Simulation summary

crystal  symmetry  theory  energy of formation [eV/atom]
MnSn₂Se₃  Pnma  r2SCAN+rVV10  -0.53